First-principles data

## gaseous Co(allyl)(CO)3⁻, doublet, rearranged, anion of: (allyl)tricarbonylcobalt
ωB97X-D3(BJ) results
Hirshfeld charge on the Co atom: -0.08 e
Hirshfeld spin population on the Co atom: 0.87

## gaseous Co(CO)2(NO)⁺, doublet, cation of: dicarbonyl(nitrosyl)cobalt
ωB97X-D3(BJ) results
Hirshfeld charge on the Co atom: 0.34 e
Hirshfeld charge on each carbonyl ligand: 0.21 e
Hirshfeld charge on the nitrosyl ligand: 0.23 e
Hirshfeld spin population on the Co atom: 1.78
Hirshfeld spin population on each carbonyl ligand: 0.01
Hirshfeld spin population on the nitrosyl ligand: -0.79

## gaseous Co(OMe)2, name: dimethoxocobalt
ωB97X-D3(BJ) results
Hirshfeld charge on the Co atom: 0.49 e
Hirshfeld charge on each methoxo ligand: -0.25 e
Hirshfeld spin population on the Co atom: 2.58
Hirshfeld spin population on each methoxo ligand: 0.21

## gaseous CoF(NH2), name: amidofluorocobalt
ωB97X-D3(BJ) results
Hirshfeld charge on the Co atom: 0.55 e
Hirshfeld charge on the F atom: -0.37 e
Hirshfeld charge on the amido ligand: -0.18 e
Hirshfeld spin population on the Co atom: 2.73
Hirshfeld spin population on the F atom: 0.08
Hirshfeld spin population on the amido ligand: 0.19

## gaseous CoHCl2⁻, quartet, anion of: dichlorohydridocobalt
ωB97X-D3(BJ) results
Hirshfeld charge on the Co atom: 0.13 e
Hirshfeld charge on the H atom: -0.22 e
Hirshfeld charge on each Cl atom: -0.45 e
Hirshfeld spin population on the Co atom: 2.72
Hirshfeld spin population on the H atom: 0.09
Hirshfeld spin population on each Cl atom: 0.10

## gaseous CoCl2⁻, triplet, anion of: cobalt dichloride
ωB97X-D3(BJ) results
Hirshfeld charge on the Co atom: -0.10 e
Hirshfeld charge on each Cl atom: -0.45 e
Hirshfeld spin population on the Co atom: 1.92
Hirshfeld spin population on each Cl atom: 0.04

## gaseous CoF(CO)2⁺, quartet, cation of: dicarbonylfluorocobalt
ωB97X-D3(BJ) results
Hirshfeld charge on the Co atom: 0.64 e
Hirshfeld charge on the F atom: -0.24 e
Hirshfeld charge on each carbonyl ligand: 0.30 e
Hirshfeld spin population on the Co atom: 2.66
Hirshfeld spin population on the F atom: 0.24
Hirshfeld spin population on each carbonyl ligand: 0.05

## gaseous CoCl(CO)2⁻, doublet, anion of: dicarbonylchlorocobalt
ωB97X-D3(BJ) results
Hirshfeld charge on the Co atom: -0.11 e
Hirshfeld charge on the Cl atom: -0.44 e
Hirshfeld charge on each carbonyl ligand: -0.22 e
Hirshfeld spin population on the Co atom: 1.22
Hirshfeld spin population on the Cl atom: 0.08
Hirshfeld spin population on each carbonyl ligand: -0.15

## gaseous CoH2, name: cobalt dihydride
ωB97X-D3(BJ) results
Hirshfeld charge on the Co atom: 0.39 e
Hirshfeld charge on each H atom: -0.20 e
Hirshfeld spin population on the Co atom: 2.98
Hirshfeld spin population on each H atom: 0.01

## gaseous CoBr2, name: cobalt dibromide
ωB97X-D3(BJ) results
Hirshfeld charge on the Co atom: 0.39 e
Hirshfeld charge on each Br atom: -0.19 e
Hirshfeld spin population on the Co atom: 2.67
Hirshfeld spin population on each Br atom: 0.16

## gaseous Co(O2CH)2⁺, triplet, cation of: bis(formato)cobalt
ωB97X-D3(BJ) results
Hirshfeld charge on the Co atom: 0.75 e
Hirshfeld charge on each formato ligand: 0.13 e
Hirshfeld spin population on the Co atom: 2.02
Hirshfeld spin population on each formato ligand: -0.01

## gaseous CoCp(NH3), name: ammine(cyclopentadienyl)cobalt
ωB97X-D3(BJ) results
Hirshfeld charge on the Co atom: 0.04 e
Hirshfeld charge on the cyclopentadienyl ligand: -0.31 e
Hirshfeld charge on the ammine ligand: 0.28 e
Hirshfeld spin population on the Co atom: 1.85
Hirshfeld spin population on the cyclopentadienyl ligand: 0.10
Hirshfeld spin population on the ammine ligand: 0.04

## gaseous Co(CO)2(NO)(NH3)⁺, doublet, cation of: amminedicarbonyl(nitrosyl)cobalt
ωB97X-D3(BJ) results
Hirshfeld charge on the Co atom: 0.21 e
least positive Hirshfeld charge on one carbonyl ligand: 0.15 e
most positive Hirshfeld charge on one carbonyl ligand: 0.16 e
Hirshfeld charge on the nitrosyl ligand: 0.15 e
Hirshfeld charge on the ammine ligand: 0.34 e
Hirshfeld spin population on the Co atom: 1.77

## gaseous CoO2⁻, quintet, anion of: cobalt dioxide
ωB97X-D3(BJ) results
Hirshfeld charge on the Co atom: 0.25 e
Hirshfeld charge on each O atom: -0.62 e
Hirshfeld spin population on the Co atom: 2.93
Hirshfeld spin population on each O atom: 0.53

## gaseous Co(MeCp)(CO)2⁺, doublet, cation of: dicarbonyl(methylcyclopentadienyl)cobalt
ωB97X-D3(BJ) results
Hirshfeld charge on the Co atom: 0.18 e
Hirshfeld charge on the methylcyclopentadienyl ligand: 0.44 e
Hirshfeld charge on each carbonyl ligand: 0.18 e
Hirshfeld spin population on the Co atom: 1.00
Hirshfeld spin population on the methylcyclopentadienyl ligand: -0.02
Hirshfeld spin population on each carbonyl ligand: 0.01

## gaseous Co(acac)2⁻, triplet, anion of: bis(acetylacetonato)cobalt
ωB97X-D3(BJ) results
remark: a ground state's spin is unsure
Hirshfeld charge on the Co atom: 0.09 e
Hirshfeld charge on each acetylacetonato ligand: -0.54 e
Hirshfeld spin population on the Co atom: 1.97
Hirshfeld spin population on each acetylacetonato ligand: 0.02

## gaseous CoHF⁻, triplet, anion of: fluorohydridocobalt
ωB97X-D3(BJ) results
Hirshfeld charge on the Co atom: -0.29 e
Hirshfeld charge on the H atom: -0.25 e
Hirshfeld charge on the F atom: -0.46 e
Hirshfeld spin population on the Co atom: 1.97
Hirshfeld spin population on the H atom: 0.00
Hirshfeld spin population on the F atom: 0.04

## gaseous Co(O2CH), name: (formato)cobalt
ωB97X-D3(BJ) results
Hirshfeld charge on the Co atom: 0.36 e
Hirshfeld charge on the formato ligand: -0.36 e
Hirshfeld spin population on the Co atom: 1.94
Hirshfeld spin population on the formato ligand: 0.06

## gaseous CoO⁻, quintet, anion of: cobalt monoxide
ωB97X-D3(BJ) results
remark: a ground state's spin is unsure
Hirshfeld charge on the Co atom: -0.42 e
Hirshfeld charge on the O atom: -0.58 e
Hirshfeld spin population on the Co atom: 3.35
Hirshfeld spin population on the O atom: 0.65

## gaseous Co(NMe2)2, name: bis(dimethylamido)cobalt
ωB97X-D3(BJ) results
Hirshfeld charge on the Co atom: 0.43 e
Hirshfeld charge on each dimethylamido ligand: -0.22 e
Hirshfeld spin population on the Co atom: 2.59
Hirshfeld spin population on each dimethylamido ligand: 0.20

## gaseous Co(CO)2⁻, singlet, anion of: dicarbonylcobalt
ωB97X-D3(BJ) results
remark: a ground state's spin is unsure
Hirshfeld charge on the Co atom: -0.25 e
Hirshfeld charge on each carbonyl ligand: -0.38 e

## gaseous CoFCl2, name: dichlorofluorocobalt
ωB97X-D3(BJ) results
Hirshfeld charge on the Co atom: 0.51 e
Hirshfeld charge on the F atom: -0.24 e
Hirshfeld charge on each Cl atom: -0.13 e
Hirshfeld spin population on the Co atom: 2.99
Hirshfeld spin population on the F atom: 0.30
Hirshfeld spin population on each Cl atom: 0.36

## gaseous CoMe2⁻, triplet, anion of: dimethylcobalt
ωB97X-D3(BJ) results
Hirshfeld charge on the Co atom: -0.10 e
Hirshfeld charge on each methyl ligand: -0.45 e
Hirshfeld spin population on the Co atom: 1.99
Hirshfeld spin population on each methyl ligand: 0.01

## gaseous CoCl2(NH2), name: amidodichlorocobalt
ωB97X-D3(BJ) results
Hirshfeld charge on the Co atom: 0.38 e
Hirshfeld charge on each Cl atom: -0.22 e
Hirshfeld charge on the amido ligand: 0.06 e
Hirshfeld spin population on the Co atom: 2.85
Hirshfeld spin population on each Cl atom: 0.27
Hirshfeld spin population on the amido ligand: 0.61